{"formula": "Cr8Rh", "sg": "No. 139", "case": "neutral chromium vacancy (14-fold site), 27-atom cell, Rh-rich", "xc": "r2SCAN meta-GGA", "formation energy [eV]": 2.78}
{"formula": "Ba5Ga5Si", "sg": "No. 187", "case": "neutral silicon self-interstitial, 33-atom cell, from the pure elements", "xc": "AM05", "remark": "doubtful: it includes the strain energy of another functional's geometry", "formation energy [eV]": 0.22}